{"compound": "Sc2TaNbN4O2", "space_group": "Pm", "method": "PBEsol+DMFT", "largest persistent d-electron local moment in the paramagnet [Bohr magnetons]": 0.037, "max. d-shell μ_inst [Bohr magnetons]": 1.479}
{"compound": "rhombohedral intermetallic PtAuPb2", "space_group": "R-3m, rhombohedral", "method": "LDA", "remark": "doubtful: it includes the strain energy of another functional's geometry", "ΔE relative to P-3m1 [meV atom⁻¹]": 145.9}